DFT results

formula & symmetry & method & minimum optical phonon frequency ω$_{min}$ at the Γ point (imaginary modes negative) [cm^-1] \\
\hline
Al$_4$FePd$_3$ & #123 & SOGGA & 85.79 \\